Simulation summary

| Formula | Space group | System | Functional | Remark | Result |
|---|---|---|---|---|---|
| Ru(0001), with a quarter layer of O in hcp hollows (2×2) | - | band of the Ru-O stretch of O bonded to four Ru (one mode per cell) at the reacting site after the step RuCp2 → Ru(C5H5)* + C5H5*, 1.0 nm² cell | DFT (PBEsol) | such values missed their lab check in r2SCAN+rVV10; the product may have lower forms | harmonic wavenumber 463 cm⁻¹ |
| 2H-WS2 | P63/mmc | C on S's site next to C on S's site, 2H polytype, at the measured lattice, charge -1, D3h symmetry, local vibrational mode: the 3rd highest of 5, shared by the defect's C and C | RPBE | - | harmonic wavenumber 661 cm⁻¹ |
| β-Si3N4(0001) with 6.0 NH2 and 6.0 NH per nm² | - | band of the Si-N stretch of NH2 bonded to Si (mixed with the rock of NH2 bonded to Si; one mode per cell) at the reacting site after the step N-MoCl4* + NH3 → N-MoCl3(NH2)* + HCl (earlier: MoCl5 binds at N-H and loses Cl as HCl; one surface proton had also moved), 1.5 nm² cell | r2SCAN+rVV10 | such values missed their lab check in r2SCAN+rVV10; the product may have lower forms | harmonic wavenumber 898 cm⁻¹ |
| clean Pt(111) | - | band of the antisymmetric Pt-O stretch of O bonded to three Pt (2 modes per cell) at the reacting site after the step MoO2Cl2 → MoOCl2* + O*, computational cell 1.1 nm² in area | DFT (PBEsol) | such values missed their lab check in r2SCAN+rVV10; the product may have lower forms | intensity-weighted mean harmonic frequency 396 cm⁻¹ |
| rutile stannic oxide | - | N_O-Ga_Sn associate, charge +4, C1 symmetry, local vibrational mode: the 2nd highest of 4 found about its light atoms, an asymmetric O-N-O stretch | RPBE at r2SCAN's lattice | its lab check passed, but had no case like this | harmonic wavenumber 1128 cm⁻¹ |
| clean Mo(110) | - | band of the bend of CH bonded to two C and three Mo (mixed with the bend of CH bonded to two C, Mo and Pt; the 2nd highest in wavenumber of 4 such; one mode per cell) at the reacting site after the step Pt(MeCp)Me3 → Pt(MeCp)Me2* + Me*, computational cell 1.1 nm² in area | r2SCAN+rVV10 | such values missed their lab check in r2SCAN+rVV10; other bonds also changed, which the equation doesn't show; the product may have lower forms | harmonic wavenumber 1080 cm⁻¹ |
| cubic indium(III) phosphide | F-43m, cubic | Mg_In-Be_In associate, charge 0, Cs symmetry, local vibrational mode: the 2nd highest of 11 found about its light atoms | DFT (r2SCAN) | the defect has a further local mode, which wasn't calculated; further local modes may be missing | harmonic wavenumber 538 cm⁻¹; ω_harm (64-site cell, 1 k-point) 537 cm⁻¹ |
| 4H-silicon carbide | - | O_i-Cl_C associate, 4H polytype, charge 0, Cs symmetry, further mode above the host's phonon bands: the only one, largest on a C with 4 Si as neighbours | DFT (r2SCAN) | - | harmonic wavenumber 992 cm⁻¹ |
| α-gallium(III) nitride | - | V_N-S_N associate, charge +1, C1 symmetry, local vibrational mode: the 2nd highest of 3, in a phonon gap | RPBE at r2SCAN's lattice | its lab check passed, but had no case like this | harmonic wavenumber 383 cm⁻¹ |
| otherwise clean Si(001)-2×1, with its top layer of Ge | - | band of the twist of SiH2 bonded to two Ge (one mode per cell) at the reacting site before the step SiH2* → SiH* + H* (bridging neighbouring atoms of two dimers in one row (Ge and Ge)), 2.4 nm² cell | rev-vdW-DF2 | - | harmonic wavenumber 536 cm⁻¹ |
| H/Ge(110) (H-capped everywhere but the reacting site) | - | gain peak (mostly the antisymmetric B-H stretch of BH2 bonded to Ge) in the infrared difference spectrum (after less before, reacting groups only, field normal to the surface, 20 cm-1 line width) of the step BH3(g) → BH2* + H* (at two bonded surface atoms (bare Ge and bare Ge)), computational cell 1.4 nm² in area | r2SCAN+rVV10 | the product may have lower forms | harmonic wavenumber 2677 cm⁻¹ |
| α-cristobalite SiO2(101) with 4.9 single silanols per nm² | - | band of the antisymmetric deformation of CH3 bonded to Al (2 modes per cell) at the reacting site after the step O-SiMe3* + AlMe2(OiPr) → O-AlMe(OiPr)* + SiMe4 (earlier: SiMe3(NMe2) binds at O-H and loses NMe2 as HNMe2), 1.6 nm² cell | DFT (PBEsol) | such values missed their lab check in r2SCAN+rVV10; the product may have lower forms | intensity-weighted mean harmonic frequency 1380 cm⁻¹ |
| zinc-blende cadmium telluride | F-43m, cubic | Na_Cd-Ag_Cd associate, charge 0, Cs symmetry, local vibrational mode: the 3rd highest of 4 found about its light atoms | DFT (r2SCAN) | may lie within the host's longitudinal optical band | harmonic wavenumber 164 cm⁻¹; ω_harm (64-site cell, 1 k-point) 165 cm⁻¹ |
| hydroxylated (-111)-oriented monoclinic HfO2 surface with 2.3 × 10¹⁴ terminal and 2.3 × 10¹⁴ bridging OH per cm² | - | band of the bend of OH bonded to Al and Hf (mixed with the Al-C stretch of CH3 bonded to Al and Hf; the lower in wavenumber of 2 such; one mode per cell) at the reacting site after the step O-H* + AlMe3 → O-AlMe2* + CH4, computational cell 1.3 nm² in area | DFT (PBEsol) | such values missed their lab check in r2SCAN+rVV10; the product may have lower forms | harmonic wavenumber 541 cm⁻¹ |
| hydroxylated α-Al2O3(0001), with 15.3 bridging OH per nm² | - | band of the umbrella of CH3 bonded to C (2 modes per cell) at the reacting site after the step Ru(dmbd)(CO)3 → Ru(dmbd)(CO)2* + CO (dmbd = 2,3-dimethylbutadiene), 1.4 nm² cell | rev-vdW-DF2 | such values missed their lab check in r2SCAN+rVV10; the product may have lower forms | intensity-weighted mean harmonic frequency 1365 cm⁻¹ |
| zinc-blende gallium(III) arsenide | - | Li_i-Ga_As associate, charge -1, C3v symmetry, local vibrational mode: the 3rd highest of 3, mostly of atoms other than the defect's Li | DFT (r2SCAN) | may lie within the host's longitudinal optical band | harmonic wavenumber 297 cm⁻¹; ω_harm (64-site cell, 1 k-point) 301 cm⁻¹; harmonic frequency with ⁶Li replacing ⁷Li at the defect's Li site 298 cm⁻¹ |
| HZO | Pc, monoclinic | C_O-Al_Zr associate, polar orthorhombic phase, Hf and Zr in alternate (001) planes, charge +3, at a 3-fold site of O, C1 symmetry, local vibrational mode: the 3rd highest of 3 | PBEsol at r2SCAN's lattice | its lab check passed, but had no case like this; may lie within the host's longitudinal optical band | harmonic wavenumber 784 cm⁻¹ |
| monoclinic gallium(III) oxide | - | N_O-Ge_Ga associate, charge 0, at a 4-fold site of Ga and a 4-fold site of O, Cs symmetry, local vibrational mode: the only one, mainly a stretch of Ge-N | HSE06 at r2SCAN's lattice | its lab check passed, but had no case like this | harmonic wavenumber 873 cm⁻¹ |
| zinc telluride | F-43m, cubic | V_Te-Al_Zn associate, charge +1, Cs symmetry, local vibrational mode: the 3rd highest of 4 | RPBE at r2SCAN's lattice | the structure may be metastable in r2SCAN | ω_harm (64-site cell, 1 k-point) 230 cm⁻¹ |
| clean Ir(111) | - | band of the in-plane vibration of H bonded to three Ir (the higher in wavenumber of 2 such; one mode per cell) at the reacting site before the step NMe2* + H* → HNMe2 (earlier: HNMe2 dissociates at a bond to H), computational cell 1.0 nm² in area | r2SCAN+rVV10 | such values missed their lab check in r2SCAN+rVV10 | harmonic wavenumber 770 cm⁻¹; harmonic wavenumber after deuteration (H → D) 545 cm⁻¹ |
| 2H-aluminum nitride | - | N_i-Ge_Al associate, charge -2, Cs symmetry, local vibrational mode: the highest of 2, mostly of atoms other than the defect's N | PBEsol at r2SCAN's lattice | - | harmonic wavenumber 1020 cm⁻¹ |
| hydroxylated MgO(111), with 13.1 bridging OH per nm² | - | band of the antisymmetric Mg-O stretch of O bonded to Hf and three Mg (one mode per cell) at the reacting site after the step O-H* + Hf(NMe2)4 → O-Hf(NMe2)3* + HNMe2, computational cell 0.9 nm² in area | rev-vdW-DF2 | such values missed their lab check in r2SCAN+rVV10; the product may have lower forms; less sure, as it couples to atoms that were held | harmonic wavenumber 492 cm⁻¹ |
| bare Rh(111) | - | band of the C-H stretch of CH bonded to two C and Rh (the higher in wavenumber of 2 such; 4 modes per cell) at the reacting site after the step RuCp2 → Ru(C5H5)* + C5H5*, 1.0 nm² cell | r2SCAN+rVV10 | such values missed their lab check in r2SCAN+rVV10; the product may have lower forms | intensity-weighted mean harmonic frequency 3164 cm⁻¹; 0→1 transition wavenumber (Morse oscillator estimate) 3033 cm⁻¹; harmonic wavenumber after deuteration (H → D) 2342 cm⁻¹ |
| cubic zinc(II) selenide | - | Li_Zn-Li_Zn associate, charge 0, Cs symmetry, local vibrational mode: the highest of 4 | RPBE at r2SCAN's lattice | - | ω_harm (64-site cell, 1 k-point) 527 cm⁻¹ |